Computed values

Q: What does r²SCAN+rVV10 give for molybdenyl nitrate (MoO2(NO3)2) [No. 14]?
A: The mean Bader atomic volume of molybdenum is 8.9 Å^3, the mean Bader atomic volume of nitrogen is 5.6 Å^3 and the mean Bader atomic volume of oxygen is 14.9 Å^3.

Task: estimate the r2SCAN result for Sc2AgAl9 [P4/mmm].
Answer: real permittivity ε′ at 633 nm -12 and absorptive part ε2 of the complex permittivity for 633 nm light 37